## In6GaAs7 (#1)
N12 results
computed electronic gap between occupied and empty levels: 0.000 eV

## montroydite (HgO), As dopant on an O site, 1 in 16
LDA results
computed electronic gap between occupied and empty levels: 0.062 eV

## Sn5Se4 (#14), neutral Se self-interstitial, 36-atom cell
optB88-vdW results
computed electronic gap between occupied and empty levels: 0.000 eV

## AcAuAsH (P3m1), Ni substituting for Au, 1 in 8
HSE results
computed electronic gap between occupied and empty levels: 0.000 eV

## ordered InP0.625Sb0.375 (#8), neutral Li in an interstitial position, 32-atom cell
HSE results
computed electronic gap between occupied and empty levels: 0.000 eV

## SnGeSi4 (#119), neutral Si-site vacancy (next to 2 Ge and 2 Si), 30-atom cell
N12 results
computed electronic gap between occupied and empty levels: 0.000 eV

## Ba2SiS4 (P21/m), neutral Li interstitial, 28-atom cell
WC results
computed electronic gap between occupied and empty levels: 0.000 eV

## RbSn2Cl5 (#140), Ga dopant on a Sn site, 25% Ga
r²SCANh results
computed electronic gap between occupied and empty levels: 1.939 eV
net μ_spin per cell: 1 μB
maximum atom-resolved spin moment: 0.407 μB